{"compound": "amorphous HfO2 between TiN(001) electrodes with 5.2 more O per nm²", "system": "Hf atom (bonded to 7 O at 2.04 to 2.35 Å; 2.8 Å from the defect's centre; 3.5 Å into the amorphous HfO2 from the electrode's outer plane) at H on O's site (2.6 Å into the amorphous HfO2 from the electrode's outer plane) in a stack", "method": "PBEsol ΔSCF on r2SCAN geometries", "remark": "atoms' shifts narrowly missed their lab check; one small model of the interface; the stack has a lower, rebuilt form; atoms move off their sites; a final state screened by an electron from the metal, up to 1 eV under the poorly screened one; the oxide's binding energies are probably too high", "ΔBE (Hf 4f, Fermi-referenced solid minus vacuum-referenced HfF₄ gas) [eV]": -8.31}
{"compound": "monoclinic HfO2(010) between Mo(110) electrodes", "system": "Hf atom (bonded to 5 O at 2.00 to 2.46 Å and 1 Mo at 3.46 Å; 2.5 Å into the monoclinic HfO2(010) from the electrode's outer plane) in a stack", "method": "LAK ΔSCF on r2SCAN geometries", "remark": "atoms' shifts narrowly missed their lab check; one small model of the interface; a final state screened by an electron from the metal, up to 1 eV under the poorly screened one; the oxide's binding energies are probably too high", "ΔBE (Hf 4f, Fermi-referenced solid minus vacuum-referenced HfF₄ gas) [eV]": -9.32}
{"compound": "amorphous HfO₂ layer contacted on both sides by W(110)", "system": "Hf atom (bonded to 5 O at 2.05 to 2.20 Å and 1 W at 2.83 Å; 2.6 Å into the amorphous HfO2 from the electrode's outer plane) in a stack", "method": "LAK ΔSCF on r2SCAN geometries", "remark": "atoms' shifts narrowly missed their lab check; one small model of the interface; the stack has a lower, rebuilt form; the oxide's binding energies are probably too high", "ΔBE (Hf 4f, Fermi-referenced solid minus vacuum-referenced HfF₄ gas) [eV]": -9.39}